Computed values

According to HSE06+rVV10 on r²SCAN+rVV10 geometries, Pt adatom on free-standing single-layer 1H-MoS₂ with a 21.8° tilt boundary of 5- and 7-fold rings containing Mo-Mo bonds (remark: the same calculation in r2SCAN+rVV10 missed its lab check) has a binding energy (at its deepest site, against the free atom, positive if bound) of 5.28 eV, an energy relative to the free atom (at the transition state for passing through) of -3.91 eV, an energy relative to an adatom on the pristine sheet (at its deepest site) of -2.39 eV and an energy relative to an adatom on the pristine sheet (at the transition state for passing through) of -1.03 eV.